Computed values

HSE06-D3(BJ)//r2SCAN+rVV10 predicts that the reaction W(CO)6 → W(CO)5* + CO on non-crystalline Al<sub>2</sub>O<sub>3</sub> with 7.2 surface OH groups per square nanometer (lateral cell area: 1.11 nm²) (remark: not checked against measurements; one patch of a glass that a learned potential made; other bonds change too; the slab has a lower form) has an energy of the adsorbed products relative to the separated reactants of -0.26 eV, an energy of the separated products relative to the separated reactants of -0.04 eV and an E<sub>des</sub> of the gaseous product of 0.22 eV. rev-vdW-DF2 gives the reaction of adsorbed cyclo[C(CHCH)CH(O)CHCHCHCH] with adsorbed O to adsorbed cyclo[C(CHC)CH(O)CHCHCHCH] and OH on Ru(10-15) (remark: not checked against measurements) an energy of reaction with all species adsorbed separately of -0.41 eV. optB88-vdW//rev-vdW-DF2 gives NH<sub>3</sub>(ads) → NH<sub>2</sub>(ads) + H(ads) on Mo(110) at a CO precoverage of 12.5 nm⁻² (simulation cell of 1.12 nm² in the surface plane) (remark: not checked against measurements; the products may have a lower form, or attract) an energy of reaction with all species adsorbed separately of 0.32 eV. rev-vdW-DF2 gives the reaction Sc(CH3C(O)CHC(CH2)O)(acac)* → Sc(acac)* + CH3C(O)CHC(CH2)O* on Al/Sc-terminated Al3Sc(111) (acac: acetylacetonate) (remark: this method puts whole depositions too far uphill) an energy of reaction with all species adsorbed separately of 0.72 eV. r2SCAN+rVV10 gives the reaction HfCl4 → HfCl3* + Cl* at a full inhibitor layer of (dimethylamino)trimethylsilane (bound by SiMe3(NMe2) + H* → SiC3H9* + C2H7N; 2.8 per nm²), less one molecule per cell, on native copper oxide modeled as Cu<sub>2</sub>O(100) with 5.6 bridging OH nm⁻² (lateral cell area: 1.43 nm²) (remark: not checked against measurements) an energy of the adsorbed products relative to the separated reactants of -1.93 eV. rev-vdW-DF2//r2SCAN+rVV10 predicts that the reaction Ru(EtCp)2 → C14H17Ru* + H* (by C-H scission; Ru(EtCp)2 = bis(ethylcyclopentadienyl)ruthenium) at a full inhibitor layer of butanethiol (bound by BuSH → C4H9* + S* + ½ H2; 2.7 per nm²), less one molecule per cell, on W (110), bare (lateral cell area: 1.48 nm²) (remark: not checked against measurements; a spectator ligand has slipped on or left its metal; no path to this product was searched) has an energy of the adsorbed products relative to the separated reactants of -1.70 eV. optB88-vdW//rev-vdW-DF2 gives the reaction AlH(N(CH3)2)2* → AlH(N(CH3)2)* + N(CH3)2* on Al/Ni-terminated NiAl(110) (remark: this method puts whole depositions too far uphill) an energy of reaction with all species adsorbed separately of 0.68 eV. RPBE//rev-vdW-DF2 gives SiI<sub>3</sub>* ⟶ SiI<sub>2</sub>* + I* at the Si-terminated (011) facet of IrSi (lattice constants b < a < c) (remark: not checked against measurements) an energy of reaction with all species adsorbed separately of -0.89 eV. rev-vdW-DF2//r2SCAN+rVV10 predicts that the reaction [C4H10N]* + Hf(NMe2)4 → NMe2* + [C4H10N]Hf(NMe2)3 (Hf(NMe2)4 = tetrakis(dimethylamido)hafnium) at a full inhibitor layer of butylamine (bound by BuNH2 + OH* → C4H10N* + H2O; 4.2 per nm²), less one molecule per cell, on non-crystalline HfO<sub>2</sub> with 6.7 surface OH groups per square nanometer (lateral cell area: 1.19 nm²) (remark: not checked against measurements; in the adsorbed product the ligand only bridges to the surface; one patch of a glass that a learned potential made) has an energy of the adsorbed products relative to the separated reactants of -0.26 eV. r2SCAN+rVV10 predicts that the reaction Mo(cht)(CO)3 → Mo(cht)(CO)2* + CO (Mo(cht)(CO)3 = tricarbonyl(cycloheptatriene)molybdenum) at a full inhibitor layer of acetic acid (bound by AcOH + OH* → C2H3O2* + H2O; 3.4 per nm²) on non-crystalline SiO<sub>2</sub> with 4.1 surface OH groups per square nanometer (lateral cell area: 1.45 nm²) (remark: not checked against measurements; a spectator ligand has slipped on or left its metal; one patch of a glass that a learned potential made; the slab has a lower form) has an energy of the adsorbed products relative to the separated reactants of 1.56 eV. r2SCAN+rVV10//rev-vdW-DF2 predicts that the Langmuir–Hinshelwood step H<sub>2</sub>* + O* → OH* + H* on Si-terminated tetragonal WSi<sub>2</sub>(112) (remark: not checked against measurements; the surface itself rearranges) has an energy of reaction with all species adsorbed separately of -1.10 eV. r2SCAN+rVV10//rev-vdW-DF2 predicts that the formation of Mo(NH<sub>2</sub>)Br<sub>2</sub>* and H* from Mo(NH<sub>3</sub>)Br<sub>2</sub>* on the Mo/N-terminated β-Mo<sub>2</sub>N(001) slab (remark: this method puts whole depositions too far uphill) has an energy of reaction with all species adsorbed separately of -0.30 eV.